Q: What does r²SCAN give for Au3Ge (Pm-3m)?
A: The density of states within about 0.2 eV of the Fermi level is 0.291 states/eV per atom, the Drude plasma energy (mean over directions) is 6.539 eV and the resistivity times mean free path, ρλ (mean over directions) is 11.75 10⁻¹⁶ Ω m².

Task: estimate the r²SCAN result for La<sub>2</sub>Mg<sub>3</sub>Ba (P4/mmm) (uniaxial strain ε = -4.5% along [110]).
Answer: density of states within about 0.2 eV of the Fermi level 0.901 states/eV per atom, energy relative to the unstrained cell 9.845 meV/atom and uniaxial stress, positive in tension -2.008 GPa

Task: estimate the optB88-vdW result for ordered Hf<sub>0.5</sub>Zr<sub>1.5</sub>GeN (P3m1) (cell parameters taken from HfZr<sub>3</sub>Sn<sub>2</sub>N<sub>2</sub>).
Answer: density of states within about 0.2 eV of the Fermi level 0.436 states/eV per atom

Task: estimate the rSCAN result for InAg<sub>2</sub>Ca (Fm-3m).
Answer: density of states within about 0.2 eV of the Fermi level 0.417 states/eV per atom and mean Fermi velocity 8.372 10⁵ m/s

Q: What does r²SCAN give for IrTa<sub>2</sub>Ti (P4<sub>2</sub>/mmc)?
A: The density of states within about 0.2 eV of the Fermi level is 0.678 states/eV per atom.

Task: estimate the r2SCAN+rVV10 result for InPdAgSc (F-43m).
Answer: density of states within about 0.2 eV of the Fermi level 0.508 states/eV per atom and mean Fermi velocity 5.514 10⁵ m/s

Q: What does BLYP give for YCaB<sub>2</sub>O<sub>6</sub> (R-3) (remark: doubtful: the average over energy may be far from the value at the Fermi level itself, and can even change the other way)?
A: The density of states within about 0.2 eV of the Fermi level is 0.744 states/eV per atom.

In the lab, Mn0.50Zn0.50 (alloy, β1, CsCl type, Pm-3m) shows an ordered moment of 3.4 μB (for Mn, canted, total Mn moment, neutron diffraction).
Task: estimate the r²SCAN result for B2 ZnMn (Pm-3m).
Answer: density of states within about 0.2 eV of the Fermi level 0.495 states/eV per atom, mean Fermi velocity 6.210 10⁵ m/s, spin polarisation near the Fermi level -42.42 % and largest spin moment on one atom 3.888 μB

Task: estimate the HSE06 result for chromium phosphide (CrP) (I4<sub>1</sub>md) (cell parameters taken from VP).
Answer: density of states within about 0.2 eV of the Fermi level 0.309 states/eV per atom, spin polarisation near the Fermi level -24.61 % and largest spin moment on one atom 1.690 μB

When MnPt (tetragonal, P4/mmm) is measured, the ordered moment is 4.3 μB (for Mn, 290 K).
Q: What does HSE06 give for MnPt (Pm-3m) (remark: not the ground state)?
A: The density of states within about 0.2 eV of the Fermi level is 0.345 states/eV per atom, the spin polarisation near the Fermi level is -23.29 % and the largest spin moment on one atom is 4.347 μB.

Task: estimate the LDA result for Al<sub>3</sub>MoSc<sub>4</sub> (I4/mmm).
Answer: density of states within about 0.2 eV of the Fermi level 0.526 states/eV per atom

Task: estimate the HSE06 result for La2Ru4ZnGe3 (P-4m2).
Answer: density of states within about 0.2 eV of the Fermi level 0.309 states/eV per atom